{"compound": "(-111)-oriented monoclinic ZrO2 after surface hydroxylation (4.5 × 10¹⁴ OH/cm² in bridging sites)", "system": "surface O atom (bonded to 3 Zr, and to Si of the adsorbate; 1.0 Å below the adsorbate-free surface's top heavy atom) beside intact adsorbed SiH2Cl2, θ = 0.75 nm⁻²", "method": "HSE06 ΔSCF on r2SCAN+rVV10 geometries", "remark": "its lab check passed, but had no case like this; at best metastable, as a reacted form is lower; a bond of the surface opens", "O 1s core-level binding energy (CLBE, from the surface's pre-adsorption vacuum level, aligned to one measured peak) [eV]": 535.13, "E_B(O 1s) − E_B(substrate O 1s) [eV]": 0.49}
{"compound": "(0001) surface of β-Si3N4 with 6.0 F/nm² and 6.0 NH/nm²", "system": "O atom (bonded to N and Si of the surface) of adsorbed atomic O, θ = 0.67 nm⁻²", "method": "PBEsol ΔSCF on r2SCAN+rVV10 geometries", "remark": "its lab check passed, but had no case like this; a bond of the surface opens", "O 1s core-level binding energy (CLBE, from the surface's pre-adsorption vacuum level, aligned to one measured peak) [eV]": 537.78}
{"compound": "(OH + H)/Ge(100)-(2×1) (one pair per dimer, all OH on one side of the row)", "system": "surface O atom (bonded to H, and to B of the adsorbate; donating an H bond to O; 0.5 Å above the adsorbate-free surface's top heavy atom) beside reacted BCl3 (split into BCl2HO (with OH from the slab, with no bond to the surface) and Cl (on Ge)), θ = 0.78 nm⁻²", "method": "PBEsol ΔSCF on r2SCAN+rVV10 geometries", "remark": "its lab check passed, but had no case like this; other products may be lower", "O 1s core-level binding energy (CLBE, from the surface's pre-adsorption vacuum level, aligned to one measured peak) [eV]": 536.93}
{"compound": "pristine β-Ga2O3(010)", "system": "surface O atom (bonded to Ga, and to C of the adsorbate; 0.4 Å above the adsorbate-free surface's top heavy atom) beside intact adsorbed hexafluoroacetylacetone (enol), θ = 0.73 nm⁻²", "method": "PBEsol ΔSCF on r2SCAN+rVV10 geometries", "remark": "its lab check passed, but had no case like this; the surface is metastable, as it has a lower form; at best metastable, as a reacted form is lower; a bond of the surface opens", "O 1s core-level binding energy (CLBE, from the surface's pre-adsorption vacuum level, aligned to one measured peak) [eV]": 537.60, "E_B(O 1s) − E_B(substrate O 1s) [eV]": 1.18}
{"compound": "clean Al(111) surface", "system": "O atom (in C12H10Co2O6; bonded to C, and to 2 Al of the surface; one of 2 alike) of reacted dicobalt hexacarbonyl tert-butylacetylene (rearranged), θ = 0.91 nm⁻²", "method": "PBEsol ΔSCF on r2SCAN+rVV10 geometries", "remark": "its lab check passed, but had no case like this; other products may be lower", "O 1s binding energy (referenced to the Fermi level, calibrated to one measured line) [eV]": 532.38}
{"compound": "hydroxylated wurtzite ZnO(10-10) slab with surface densities of 3.0 terminal OH, 3.0 bridging OH and 3.0 H2O per nm²", "system": "surface O atom (bonded to Zn, and to W of the adsorbate; 0.2 Å above the adsorbate-free surface's top heavy atom) beside the adsorbed product of the step O-H* + WF6 → O-WF5* + HF, θ = 0.75 nm⁻²", "method": "PBEsol ΔSCF on r2SCAN+rVV10 geometries", "remark": "its lab check passed, but had no case like this; the product may have lower forms; less sure, as electrons probably drifted into a level that the hole pulls down", "O 1s core-level binding energy (CLBE, from the surface's pre-adsorption vacuum level, aligned to one measured peak) [eV]": 536.53, "E_B(O 1s) − E_B(substrate O 1s) [eV]": 1.49}
{"compound": "(100)-oriented Si0.5Ge0.5 with a bare surface (tilted dimers, p(2×2) superstructure)", "system": "O atom (bonded to O, and to Ge of the surface) of intact adsorbed O2, θ = 0.82 nm⁻²", "method": "PBEsol ΔSCF on r2SCAN+rVV10 geometries", "remark": "one random arrangement of the alloy; at best metastable, as a reacted form is lower; less sure, as electrons probably drifted into a level that the hole pulls down", "O 1s core-level binding energy (CLBE, from the surface's pre-adsorption vacuum level, aligned to one measured peak) [eV]": 536.05}
{"compound": "α-cristobalite SiO2(101) with 4.9 single silanols per nm²", "system": "O atom (in C3NiO3; bonded to C; one of 3 alike) of the adsorbed product of the step Ni(CO)4 → Ni(CO)3* + CO, coverage 0.61 per nm²", "method": "HSE06 ΔSCF on r2SCAN+rVV10 geometries", "remark": "its lab check passed, but had no case like this; the product may have lower forms", "O 1s core-level binding energy (CLBE, from the surface's pre-adsorption vacuum level, aligned to one measured peak) [eV]": 539.24, "E_B(O 1s) − E_B(substrate O 1s) [eV]": 1.29}
{"compound": "hydroxylated hexagonal La2O3(0001) with a surface OH concentration of 10.0 × 10¹⁴ cm⁻²", "system": "surface O atom (bonded to 2 La, and to Zr of the adsorbate; 0.2 Å below the adsorbate-free surface's top heavy atom) beside the adsorbed product of the step O-Zr(NMe2)3* + H2O → O-Zr(NMe2)2(OH)* + HNMe2 (earlier: Zr(NMe2)4 binds at O-H and loses NMe2 as HNMe2), θ = 0.83 nm⁻²", "method": "r2SCAN ΔSCF on r2SCAN+rVV10 geometries", "remark": "its lab check passed, but had no case like this; one of several forms of this termination; the surface is metastable, as it has a lower form; the product may have lower forms; a little less sure, as it converged slowly", "O 1s core-level binding energy (CLBE, from the surface's pre-adsorption vacuum level, aligned to one measured peak) [eV]": 532.42}
{"compound": "hydroxylated m-HfO2(-111) with 2.3 terminal OH, 2.3 bridging OH and 2.3 H2O per nm²", "system": "surface O atom (bonded to 2 H and Hf; donating an H bond to O; 0.2 Å below the adsorbate-free surface's top heavy atom) beside intact adsorbed RuO4, θ = 0.76 nm⁻²", "method": "PBEsol ΔSCF on r2SCAN+rVV10 geometries", "remark": "its lab check passed, but had no case like this; a bond of the surface opens", "O 1s core-level binding energy (CLBE, from the surface's pre-adsorption vacuum level, aligned to one measured peak) [eV]": 538.23, "E_B(O 1s) − E_B(substrate O 1s) [eV]": 3.34}
{"compound": "clean TiN(100)", "system": "O atom (in C9H21O3Ti; bonded to C and Ti, and to Ti of the surface; one of 3 alike) of the adsorbed product of the step Ti(OiPr)4 → Ti(OiPr)3* + OiPr*, θ = 0.86 nm⁻²", "method": "RPBE ΔSCF on r2SCAN+rVV10 geometries", "remark": "its lab check passed, but had no case like this; not fully relaxed in its magnetic state; the product may have lower forms; the hole is probably overscreened in this small cell", "O 1s binding energy (referenced to the Fermi level, calibrated to one measured line) [eV]": 532.21}
{"compound": "pristine (101) facet of anatase TiO2", "system": "surface O atom (bonded to 3 Ti, and to Mo of the adsorbate; 0.1 Å below the adsorbate-free surface's top heavy atom) beside intact adsorbed MoF6, θ = 0.86 nm⁻²", "method": "r2SCAN ΔSCF on r2SCAN+rVV10 geometries", "remark": "its lab check passed, but had no case like this; at best metastable, as a reacted form is lower", "O 1s core-level binding energy (CLBE, from the surface's pre-adsorption vacuum level, aligned to one measured peak) [eV]": 536.47, "E_B(O 1s) − E_B(substrate O 1s) [eV]": 0.89, "initial-state contribution to the O 1s core-level shift relative to the substrate peak [eV]": 0.69, "final-state term of ΔE_B(O 1s) relative to the substrate peak [eV]": 0.20}
{"compound": "Ru(0001)-(2×2) with 0.25 ML of O in hcp sites", "system": "O atom (in a molecule with no bond to the surface; bonded to C and Si) of intact adsorbed SiMe3(OMe), θ = 0.99 nm⁻²", "method": "r2SCAN ΔSCF on r2SCAN+rVV10 geometries", "remark": "its lab check passed, but had no case like this", "O 1s binding energy (referenced to the Fermi level, calibrated to one measured line) [eV]": 531.96}
{"compound": "amorphous InGaZnO4 surface at a coverage of 6.9 OH per nm²", "system": "surface O atom (bonded to H and Ga, and to W of the adsorbate; donating an H bond to O; 1.4 Å below the adsorbate-free surface's top heavy atom) beside the adsorbed product of the step O-W(NtBu)2(NMe2)* + H2O → O-W(NtBu)2(OH)* + HNMe2 (earlier: W(NtBu)2(NMe2)2 binds at O-H and loses NMe2 as HNMe2), θ = 0.86 nm⁻²", "method": "HSE06 ΔSCF on r2SCAN+rVV10 geometries", "remark": "its lab check passed, but had no case like this; one small patch, and a learned potential made the glass; the surface is metastable, as it has a lower form; the product may have lower forms", "O 1s core-level binding energy (CLBE, from the surface's pre-adsorption vacuum level, aligned to one measured peak) [eV]": 535.89, "E_B(O 1s) − E_B(substrate O 1s) [eV]": 1.35}
{"compound": "hydroxylated bixbyite Y2O3(111), with 3.1 bridging OH per nm²", "system": "O atom (in CHO2; bonded to C, and to Y of the surface) of reacted HCOOH (split into CHO2 (on Y) and H (on O)), coverage 0.52 per nm²", "method": "HSE06 ΔSCF on r2SCAN+rVV10 geometries", "remark": "its lab check passed, but had no case like this; other products may be lower", "O 1s core-level binding energy (CLBE, from the surface's pre-adsorption vacuum level, aligned to one measured peak) [eV]": 536.24, "E_B(O 1s) − E_B(substrate O 1s) [eV]": 3.43}
{"compound": "amorphous Ta2O5 surface at a coverage of 4.7 OH per nm²", "system": "surface O atom (bonded to H and Ta, and to Al of the adsorbate; 1.0 Å below the adsorbate-free surface's top heavy atom) beside the adsorbed product of the step O-H* + AlMe2(OiPr) → O-AlMe(OiPr)* + CH4, θ = 0.79 nm⁻²", "method": "r2SCAN ΔSCF on r2SCAN+rVV10 geometries", "remark": "its lab check passed, but had no case like this; one small patch, and a learned potential made the glass; the surface is metastable, as it has a lower form; the product may have lower forms", "O 1s core-level binding energy (CLBE, from the surface's pre-adsorption vacuum level, aligned to one measured peak) [eV]": 536.99, "E_B(O 1s) − E_B(substrate O 1s) [eV]": 1.75, "initial-state contribution to the O 1s core-level shift relative to the substrate peak [eV]": 0.38, "final-state term of ΔE_B(O 1s) relative to the substrate peak [eV]": 1.37}
{"compound": "TaN(001)–amorphous HfO2–TaN(001) junction with O added at an areal density of 4.8 nm⁻²", "system": "O atom (bonded to 1 Ta at 2.10 Å and 3 Hf at 2.12 to 2.34 Å; 2.6 Å from the defect's centre; 2.0 Å into the amorphous HfO2 from the electrode's outer plane) at an O vacancy (2.0 Å into the amorphous HfO2 from the electrode's outer plane) in a stack", "method": "PBEsol ΔSCF on r2SCAN geometries", "remark": "atoms' shifts narrowly missed their lab check; one small model of the interface; the stack has a lower, rebuilt form; includes a wider rearrangement of the stack; atoms move off their sites; the oxide's binding energies are probably too high", "O 1s BE (vs. E_F, calibrated to one measured line) [eV]": 531.21}
{"compound": "hydroxylated α-Al2O3(0001), with 15.3 bridging OH per nm²", "system": "O atom (in C4H10AlO4; bonded to C and Al; accepting 2 H bonds from O) of the adsorbed product of the step O-AlMe(OiPr)* + O3 → O-AlMe(OCMe2-OOOH)* (earlier: AlMe2(OiPr) monomer binds at O-H and loses Me as CH4), coverage 0.73 per nm²", "method": "r2SCAN ΔSCF on r2SCAN+rVV10 geometries", "remark": "its lab check passed, but had no case like this; the product may have lower forms", "O 1s core-level binding energy (CLBE, from the surface's pre-adsorption vacuum level, aligned to one measured peak) [eV]": 535.30, "E_B(O 1s) − E_B(substrate O 1s) [eV]": 1.06, "initial-state contribution to the O 1s core-level shift relative to the substrate peak [eV]": 0.69, "final-state term of ΔE_B(O 1s) relative to the substrate peak [eV]": 0.37}
{"compound": "clean (001) face of TiSi2 in the C54 structure", "system": "O atom (bonded to C, and to Si and Ti of the surface) of intact adsorbed HCHO, θ = 0.64 nm⁻²", "method": "RPBE ΔSCF on r2SCAN+rVV10 geometries", "remark": "its lab check passed, but had no case like this; the thin slab distorts; the surface is metastable, as it has a lower form", "O 1s binding energy (referenced to the Fermi level, calibrated to one measured line) [eV]": 531.90}
{"compound": "Pt/a-Al2O3/Pt junction with (111)-oriented electrodes", "system": "O atom (bonded to 3 Al at 1.81 to 1.84 Å; 4.4 Å into the amorphous Al2O3 from the electrode's outer plane) in a stack", "method": "r2SCAN ΔSCF", "remark": "atoms' shifts narrowly missed their lab check; one small model of the interface; the oxide's binding energies are probably too high", "O 1s BE (vs. E_F, calibrated to one measured line) [eV]": 531.01}
{"compound": "clean Ir(111) surface", "system": "O atom (bonded to C; one of 3 alike) of intact adsorbed Co(CO)3(NO), θ = 0.98 nm⁻²", "method": "PBEsol ΔSCF on r2SCAN+rVV10 geometries", "remark": "its lab check passed, but had no case like this; at best metastable, as a reacted form is lower", "O 1s binding energy (referenced to the Fermi level, calibrated to one measured line) [eV]": 531.35}
{"compound": "hydroxylated rutile SnO2(110) with surface densities of 4.7 terminal and 4.7 bridging OH per nm²", "system": "surface O atom (bonded to H and Sn, and to Ga of the adsorbate; level with the adsorbate-free surface's top heavy atom; one of 2 alike) beside the adsorbed product of the step O-H* + O-GaMe2* → (O)2GaMe* + CH4 (earlier: GaMe3 binds at O-H and loses Me as CH4), θ = 0.78 nm⁻²", "method": "PBEsol ΔSCF on r2SCAN+rVV10 geometries", "remark": "its lab check passed, but had no case like this; the product may have lower forms", "O 1s core-level binding energy (CLBE, from the surface's pre-adsorption vacuum level, aligned to one measured peak) [eV]": 537.27, "E_B(O 1s) − E_B(substrate O 1s) [eV]": 1.33}
{"compound": "adsorbate-free (111) surface of CoSi2 with Si/Co/Si as its top three atomic layers", "system": "O atom (bonded to Ru, and to Si of the surface; one of 4 alike) of intact adsorbed RuO4, θ = 0.91 nm⁻²", "method": "r2SCAN ΔSCF on r2SCAN+rVV10 geometries", "remark": "its lab check passed, but had no case like this; partly dissociated, with a bond stretched by over 18%; may be in another magnetic state; at best metastable, as a reacted form is lower; a bond of the surface opens", "O 1s binding energy (referenced to the Fermi level, calibrated to one measured line) [eV]": 528.78}
{"compound": "clean Pt(111) surface", "system": "O atom (bonded to C, and to Pt of the surface; accepting an H bond from O) of intact adsorbed acetylacetone (enol), θ = 0.94 nm⁻²", "method": "RPBE ΔSCF on r2SCAN+rVV10 geometries", "remark": "its lab check passed, but had no case like this", "O 1s binding energy (referenced to the Fermi level, calibrated to one measured line) [eV]": 530.27}
{"compound": "clean Ti(0001) surface", "system": "O atom (in C4MoO4; bonded to C, and to 3 Ti of the surface; one of 3 alike) of reacted Mo(CO)6 (split into C4MoO4 (on Ti), C (on Ti), O (on Ti) and CO (on Ti)), θ = 0.84 nm⁻²", "method": "RPBE ΔSCF on r2SCAN+rVV10 geometries", "remark": "its lab check passed, but had no case like this; other products may be lower", "O 1s binding energy (referenced to the Fermi level, calibrated to one measured line) [eV]": 532.09}
{"compound": "clean Rh(111) surface", "system": "O atom (in CO; bonded to C; O-C 1.15 Å) of reacted Cr(CO)6 (split into C4CrO4 (on Rh) and 2 × CO (on Rh)), θ = 1.01 nm⁻²", "method": "PBEsol ΔSCF on r2SCAN+rVV10 geometries", "remark": "its lab check passed, but had no case like this; other products may be lower", "O 1s binding energy (referenced to the Fermi level, calibrated to one measured line) [eV]": 532.03}
{"compound": "o-phase Hf0.5Zr0.5O2 MIM stack (TiN(111) electrodes, O excess of 5.6 atoms nm⁻²)", "system": "O atom (bonded to 2 Hf at 2.02 to 2.15 Å and 1 Zr at 2.03 Å; 3.1 Å from the defect's centre; 4.2 Å into the orthorhombic Hf0.5Zr0.5O2 from the electrode's outer plane that the polarization points away from) at Si on Zr's site (3.2 Å into the orthorhombic Hf0.5Zr0.5O2 from the electrode's outer plane that the polarization points away from) in a stack", "method": "r2SCAN ΔSCF", "remark": "atoms' shifts narrowly missed their lab check; one small model of the interface; the oxide has a head-to-head domain wall; the oxide's binding energies are probably too high", "O 1s BE (vs. E_F, calibrated to one measured line) [eV]": 531.16}